[DFT (PBEsol)] Sc4IrNi2 [R-3m], neutral H interstitial, 28-atom cell, from the pure elements: formation energy E_f = -0.68 eV